Calculated properties

We ran DD-PBE0 + transition-state theory with r2SCAN prefactors on hydrogen interstitial (H_i) in a-InGaZnO4 quenched at a rate of 3 K/ps (mean over samples) (remark: a learned potential made the glass; the activation energy is too high, to judge by measurements) and found that its lg(D / cm² s⁻¹) at 100 °C, Fermi level at E_C, with trapping at charge -1 is -18.1, its lg(D / cm² s⁻¹) at 200 °C, Fermi level at E_C, with trapping at charge -1 is -14.6, its lg(D / cm² s⁻¹) at 300 °C, Fermi level at E_C, with trapping at charge -1 is -12.2 and its lg(D / cm² s⁻¹) at 400 °C, Fermi level at E_C, with trapping at charge -1 is -10.6.